Simulation summary

O9 Ta3 Y1 (P21/m) by r2SCAN → magnetic moment per atom 0.00 Bohr magnetons per atom
N3 Y2 Zr1 (I4/mmm) by r2SCAN → magnetic moment per atom 0.00 Bohr magnetons per atom